LDA gives Zr2NbMoN4 (space group Pmm2) a density of states N(E) averaged over approximately E_F ± 0.2 eV of 0.451 states/eV per atom.
PBEsol gives VCrIr3Mn3 (space group P-6m2) (+1% uniaxial strain along [11-20]) a density of states N(E) averaged over approximately E_F ± 0.2 eV of 1.312 states/eV per atom, a strain energy per atom of 1.645 meV per atom and a uniaxial stress (tension positive) of 4.091 GPa.
WC predicts that TaNbWMo3 (space group Pm) has a density of states N(E) averaged over approximately E_F ± 0.2 eV of 0.506 states/eV per atom.
r²SCAN+SOC gives CaZnIn (space group C2/m) a density of states N(E) averaged over approximately E_F ± 0.2 eV of 0.361 states/eV per atom.
HSE06 predicts that ScTa5 (space group P-62m) has a density of states N(E) averaged over approximately E_F ± 0.2 eV of 0.727 states/eV per atom.
rev-vdW-DF2 gives RhCuAl3 (space group I4mm) (on the lattice of AgCuAl3) a density of states N(E) averaged over approximately E_F ± 0.2 eV of 0.372 states/eV per atom.
LDA predicts that WMoSiGe3 (space group Cm) (+1% uniaxial strain along [100]) has a density of states N(E) averaged over approximately E_F ± 0.2 eV of 0.218 states/eV per atom, a strain energy per atom of 1.710 meV per atom and a uniaxial stress (tension positive) of 3.782 GPa.
r²SCAN predicts that ZrTaAl (space group Imma) has a density of states N(E) averaged over approximately E_F ± 0.2 eV of 0.874 states/eV per atom, an orientationally averaged unscreened plasma frequency of 3.704 eV and a product of resistivity and electron mean free path, averaged over directions of 12.38 10⁻¹⁶ Ω m².
SCAN predicts that zirconium monogermanide (space group P6_3/mmc) has a density of states N(E) averaged over approximately E_F ± 0.2 eV of 0.332 states/eV per atom, an avg. Fermi velocity v_F of 4.990 10⁵ m/s and an energy difference ΔE with respect to the Fm-3m phase of 185.3 meV per atom.
TM predicts that HfRu2Si2 (space group I4/mmm) has a density of states N(E) averaged over approximately E_F ± 0.2 eV of 0.359 states/eV per atom.
WC predicts that NbMoN (space group P4/nmm) (+2% biaxial strain in the (001) plane) has a density of states N(E) averaged over approximately E_F ± 0.2 eV of 0.347 states/eV per atom.
HSEsol gives Cu2Sb-type manganese aluminum germanide a density of states N(E) averaged over approximately E_F ± 0.2 eV of 0.298 states/eV per atom, a spin polarisation in the vicinity of the Fermi level of -29.90 % and a largest atomic spin magnetic moment of 3.703 Bohr magnetons. In experiments on it, the ordered moment is 1.7 μB (Cu2Sb type, for Mn, M(I) site).